Simulation summary

compound & system & theory & remark & result \\
\hline
amorphous HfO₂ with 6.7 OH/nm² after Mo(cht)(CO)₃ → Mo(cht)(CO)₂* + CO & reaction Mo(cht)(CO)2* + H2 → Mo(cht)(CO)(H2)* + CO (with further changes of bonds), 1.19 nm² supercell, gas pressure 10 Pa & transition-state theory on rev-vdW-DF2//r2SCAN+rVV10 & not checked against measurements; a higher saddle may lie on the way; a lower path may exist; one patch of a glass that a learned potential made; other bonds change too; the precursor's own reaction is doubtful; the reference surface relaxed to a lower form; the surface rearranged as it relaxed; with estimated vibrations & log10 of the site-normalised net rate (s⁻¹) at 150 °C, parallel reactions not considered -28.4; log10 of the site-normalised net rate (s⁻¹) at 250 °C, parallel reactions not considered -22.4; log10 of the site-normalised net rate (s⁻¹) at 350 °C, parallel reactions not considered -18.3; log10 of the site-normalised net rate (s⁻¹) at 450 °C, parallel reactions not considered -15.3 \\
clean Ru(0001) & reaction [C3H4F3S]* + Hf(NMe2)4 → NMe2* + [C3H4F3S]Hf(NMe2)3 (Hf(NMe2)4 = tetrakis(dimethylamido)hafnium) at a full inhibitor layer of CF3C2H4SH (bound by CF3C2H4SH → C3H4SF3* + ½ H2; 5.7 per nm²), less one molecule per cell,, 1.57 nm² supercell, gas pressure 10 Pa & transition-state theory on r2SCAN+rVV10 & not checked against measurements; a surface atom is drawn up, over an unknown barrier; from a constrained structure, not a true saddle; the final products' energy is unknown; the reference layer relaxed to a lower form; with estimated vibrations & log10 of the site-normalised net rate (s⁻¹) at 150 °C, parallel reactions not considered -63.4; log10 of the site-normalised net rate (s⁻¹) at 250 °C, parallel reactions not considered -52.6; log10 of the site-normalised net rate (s⁻¹) at 350 °C, parallel reactions not considered -45.2 \\
bare W(110) & reaction Al(iBu)3 → Al(iBu)2* + iBu* (Al(iBu)3 = triisobutylaluminium) at a full inhibitor layer of (dimethylamino)trimethylsilane (bound by SiMe3(NMe2) → SiC5H14N* + ½ H2; 2.0 per nm²), less one molecule per cell,, 1.48 nm² cell, gas at 10 Pa & transition-state theory on r2SCAN+rVV10 & not checked against measurements; from a constrained structure, not a true saddle; the product can fall back, so it assumes a further step that takes 1 s; with estimated vibrations & log10 of the site-normalised net rate (s⁻¹) at 150 °C, parallel reactions not considered 1.5; log10 of the site-normalised net rate (s⁻¹) at 250 °C, parallel reactions not considered 1.3; log10 of the site-normalised net rate (s⁻¹) at 350 °C, parallel reactions not considered 1.0 \\
clean Cu(111) & reaction [C6H6O3P]* + HfCl4 → Cl* + [C6H6O3P]HfCl3* at a full inhibitor layer of phenylphosphonic acid (bound by PhPO3H2 → PC6H6O3* + ½ H2; 4.7 per nm²), 1.48 nm² supercell, gas pressure 10 Pa & transition-state theory on r2SCAN+rVV10 & not checked against measurements; a higher saddle may lie on the way; from a constrained structure, not a true saddle; includes a rearrangement of the surface; the product can fall back, so it assumes a further step that takes 1 s; with estimated vibrations & log10 of the site-normalised net rate (s⁻¹) at 150 °C, parallel reactions not considered -16.7; log10 of the site-normalised net rate (s⁻¹) at 250 °C, parallel reactions not considered -16.0; log10 of the site-normalised net rate (s⁻¹) at 350 °C, parallel reactions not considered -15.5 \\
amorphous SiO2 with 4.1 OH per nm² & reaction O-[C3H9Si]* + Cu(hfac)2 → O-Cu(hfac)* + [C3H9Si]hfac (Cu(hfac)2 = bis(hexafluoroacetylacetonato)copper) at a full inhibitor layer of (dimethylamino)trimethylsilane (bound by SiMe3(NMe2) + H* → SiC3H9* + C2H7N; 2.8 per nm²), less one molecule per cell,, 1.45 nm² cell, gas at 10 Pa & transition-state theory on optB88-vdW//r2SCAN+rVV10 & not checked against measurements; from a constrained structure, not a true saddle; one patch of a glass that a learned potential made; the slab has a lower form; with estimated vibrations & log10 of the site-normalised net rate (s⁻¹) at 150 °C, parallel reactions not considered -14.4; log10 of the site-normalised net rate (s⁻¹) at 250 °C, parallel reactions not considered -12.0; log10 of the site-normalised net rate (s⁻¹) at 350 °C, parallel reactions not considered -10.4 \\
bare TiN(100) & reaction Mo(CO)6 → Mo(CO)5* + CO* at a full inhibitor layer of 1,2,4-triazole (bound by triazole → C2H2N3* + ½ H2; 5.6 per nm²), 1.78 nm² cell, gas at 10 Pa & transition-state theory on rev-vdW-DF2//r2SCAN+rVV10 & not checked against measurements; from a constrained structure, not a true saddle; its electronic state is in doubt; the final products' energy is unknown; with estimated vibrations & log10 of the site-normalised net rate (s⁻¹) at 150 °C, parallel reactions not considered -51.6; log10 of the site-normalised net rate (s⁻¹) at 250 °C, parallel reactions not considered -42.2; log10 of the site-normalised net rate (s⁻¹) at 350 °C, parallel reactions not considered -35.7 \\